r2SCAN predicts that Ta₆MnFe₅ (Immm) has a 5d-projected electron count per Ta site in the occupied bands of 4.0, an occupied Ta 5d band center relative to the Fermi level of -2.82 eV, a 3d-projected electron count per Mn site in the occupied bands of 6.0, an occupied Mn 3d band center relative to the Fermi level of -1.92 eV, a 3d-projected electron count per Fe site in the occupied bands of 6.8 and an occupied Fe 3d band center relative to the Fermi level of -2.17 eV.
r2SCAN gives CrFeB₂ (Amm2) a volume per atom of 8.2 Å^3/atom.
r2SCAN gives MgNi₂Sn (P6₃/mmc) an interband part of Im ε(ω) at a photon energy of 0.5 eV of 33, an interband part of Im ε(ω) at a photon energy of 0.75 eV of 16, an interband part of Im ε(ω) at a photon energy of 1 eV of 13, an interband part of Im ε(ω) at a photon energy of 1.25 eV of 15, an interband part of Im ε(ω) at a photon energy of 1.5 eV of 14 and an interband part of Im ε(ω) at a photon energy of 2 eV of 14.
r2SCAN predicts that LaPd15Bi4 (P4/mmm) has a ρλ along the worst axis of 65.6 ×10⁻¹⁶ Ω m².
r2SCAN predicts that RbLuBeS₃ (Cmcm) has a 4p-projected electron count per Rb site in the occupied bands of 6.0, a normalized first moment of the occupied Rb 4p projected density of states about the VBM of -10.22 eV, a 5d-projected electron count per Lu site in the occupied bands of 1.9, a 4f-projected electron count per Lu site in the occupied bands of 14, a normalized first moment of the occupied Lu 4f projected density of states about the VBM of -3.57 eV and a 3p-projected electron count per S site in the occupied bands of 4.8.
r2SCAN gives La₂ZrAg (P4/mmm) a ρλ along the worst axis of 21.7 ×10⁻¹⁶ Ω m².
r2SCAN predicts that Sr₂VN₃ (C2/c) has a vanadium electric field gradient (Vzz) of 3.31 ×10²¹ V/m², a η of the EFG at V of 0.49, a V quadrupolar coupling magnitude of 4.17 MHz and a maximum vanadium nuclear quadrupole resonance (NQR) frequency of 0.871 MHz.
r2SCAN+SOC predicts that α-NaOH (Cmcm) has a hole-band spin splitting of 0.00 meV, a VB spin-splitting coefficient α of 0.00 eV Å, a conduction-band spin splitting Δc of 0.00 meV and a conduction-band spin-splitting constant α of 0.00 eV Å.